DFT results

| crystal | space group | functional | remark | enthalpy of mixing ΔH_mix from the Cmc21 end members Al4CO4 and Ga4CO4 [meV per atom] |
|---|---|---|---|---|
| Al7GaC2O8 | Cm | HSE06 | doubtful: it includes the strain energy of another functional's geometry | 0.723 |
| Al3Ga5C2O8 | P1 | LDA | doubtful: it includes the strain energy of another functional's geometry | -1.613 |